Compound & System & Method & Remark & BE(W 4f7/2) relative to the Fermi edge with single-line experimental calibration [eV] & ΔBE(W 4f7/2) vs. the substrate peak [eV] \\
\hline
bare W(110) slab & surface W atom (bonded to 10 W, and to 2 C of the adsorbate; 0.1 Å above the adsorbate-free surface's top heavy atom) beside intact adsorbed pyrrole, areal coverage of 0.88 per square nanometer & RPBE ΔSCF on r²SCAN+rVV10 geometries & its lab check passed, but had no case like this & 31.49 & 0.09 \\